Computed values

amorphous In-Zn oxide (In:Zn = 5:1), In atom (bonded to 6 O; 3.99 Å from the defect) at an O vacancy holding one H (charge +1; as H on metal; the missing O was bonded to 4 In; nearest metals In at 2.2 Å, In at 2.3 Å, In at 2.5 Å, In at 2.7 Å and Zn at 2.9 Å) by r2SCAN (remark: such values missed their lab check, which had only other elements; a learned potential made the glass) → ¹¹⁵In NMR quadrupolar coupling parameter C_Q -103 MHz, electric field gradient asymmetry parameter 0.85
H⁻ production by DEA to gas-phase GaH2(AsH3) with GaH(AsH3) as the neutral fragment by r2SCAN-D4//ωB97X-D3(BJ) (remark: not checked against measurements) → thermochemical threshold at 0 K 1.36 eV
orthorhombic Pt2LuSi [Pnma], DFT structure at the r2SCAN level, a axis longest and c shortest by r2SCAN → ballistic conductance per unit area across the (111) plane 0.341 ×10¹⁵ S/m²
amorphous SiO2 structure of typical density obtained via bond-switching moves, one CO2 molecule, lowest-energy solute site in one amorphous cell, centred 2.97 Å from the nearest atom of the solute-free host, minimum solute–host separation r(C–O) = 2.98 Å by r2SCAN on r2SCAN+rVV10 geometries (remark: not checked against measurements; the glass is a bond-switching model) → gas insertion energy E_ins (w.r.t. the free gas, negative for binding) -0.23 eV
bare a-InGaZnO4, reaction H2 → H* + H* (dissociative adsorption), 1.16 nm² supercell by r2SCAN+rVV10 (remark: this method missed its lab check on barriers; a product with both H on O may be much lower; one patch of a glass that a learned potential made) → energy barrier in the reverse direction 0.56 eV
tetragonal NbAl3 [I4/mmm], tetragonal D0_22-ordered, space group I4/mmm (No. 139) by RPBE + defect scattering theory (remark: not checked against measurements; only the initial slope, as a whole at.% may add far less) → ρ_0 per at.% excess Al (dilute limit, Nb vacancies) 140 μΩ-cm
amorphous indium gallium zinc oxide with an atomic ratio of In:Ga:Zn = 3:1:2, O atom (bonded to 2 In and 1 Zn; to 3 In and 1 Zn without the defect; 3.42 Å from the defect) at interstitial H (charge -1; as a hydroxyl; nearest metals Ga at 2.5 Å, In at 2.8 Å, Zn at 2.8 Å, Zn at 3.2 Å and Ga at 3.3 Å) by LAK on r2SCAN geometries (remark: such values missed their lab check; a learned potential made the glass; it may ionize in a larger cell; metals trap two of the electrons, and in HSE06 such forms are almost never as stable as charge +1) → ¹⁷O quadrupolar coupling constant C_Q 4.50 MHz
the gas-phase reaction Te(iPr)2 + H2O → Te(iPr)(OH) + C3H8 by ωB97M(2)//PBE0-D3(BJ) (remark: not checked against measurements; the barrier from the reactants' complex may be much higher) → single-step enthalpy barrier at 298 K from separated reactants 249.3 kJ mol⁻¹
thermal ALD of molybdenum films on Mo(110) from Mo(CO)6, with N2O as the second reactant, doses: 10 Pa for 2 s then 100 Pa for 10 s, with 5 s purges by a mean-field microkinetic model on optB88-vdW//rev-vdW-DF2 (worse than guessing on published processes) (remark: this model missed its lab check; the model has no sink for the precursor's carbon, so any that stays limits growth; saturation is unsure, as dense layers rebuild the surface; unlimited, CVD-like growth from an endless supply of gas, with solid C favoured) → net growth per cycle (GPC) of Mo at 300 °C 90000 atoms/nm², net growth per cycle (GPC) of Mo at 400 °C 91000 atoms/nm²
CClBrI + H⁺ + 2e⁻ channel in the electron ionization of gas-phase CHClBrI by r2SCAN-D4//ωB97X-D3(BJ) → thermochemical threshold at 0 K 17.28 eV
In,Nb co-doped antipolar orthorhombic Pbca ZrO2 with 3.12% In and 3.12% Nb on the cation sites, unstressed, disorder represented by a single Zr30InNbO64 quasirandom cell by LDA (remark: not checked against measurements) → smallest pseudocubic lattice constant 4.983 angstrom, intermediate pseudocubic lattice constant 5.030 angstrom, largest of the three pseudocubic cell lengths 5.208 angstrom
bare AlN(10-10) surface, N atom (in C4H13N2Si; bonded to 2 C and Si, and to Al of the surface) of reacted SiH(NMe2)3 (split into C4H13N2Si (on Al and N) and C2H6N (on Al)), adsorbed at an areal density of 1.08/nm² by HSE06 ΔSCF on r2SCAN+rVV10 geometries (remark: not checked against measurements; other products may be lower) → N 1s core-level shift relative to N bonded to 2 C and Si in gas-phase SiH(NMe2)3 0.61 eV